Ta5Mo (P4/mmm) | DFT (PBEsol) (remark: without LO-TO splitting) | highest phonon wavenumber at q = 0 (without LO–TO splitting) 212 1/cm
CdSnAsSb (I212121) | DFT (r2SCAN) (remark: without LO-TO splitting) | highest phonon wavenumber at q = 0 (without LO–TO splitting) 206 1/cm